r2SCAN predicts that NaCaTiTaO6 (P2_1) has a mean atomic volume of 11.5 Å3/atom.

r2SCAN predicts that SrZrN2 (R-3m) has a calculated direct band gap of 1.13 eV.

r2SCAN predicts that CoRu3 (Cmmm) (remark: the magnetic order is undecided) has a maximum local magnetic moment of 1.32 μ_B, a μ_0M_s of 0.00 T and a magnitude of the spin polarization at the Fermi level of 0.00 %.

r2SCAN predicts that Fe5Co4Ge(201) (C2/m) has a surface energy σ of 2.44 J m-2.

r2SCAN predicts that Ca2AlF7 (Pnma) has an ε_∞ of 2.07.

r2SCAN+D4 predicts that Hg2GeTe4(001) (I-4) (remark: may be polar) has a surface energy σ of 0.53 J m-2.

r2SCAN predicts that Ag6Zn7(10-11) (R-3m) has an E_vac − E_F of 4.40 eV.

r2SCAN+rVV10 gives the (10-1) surface of Ge2AsTe6 (C2/c) an E_vac − E_F of 4.96 eV.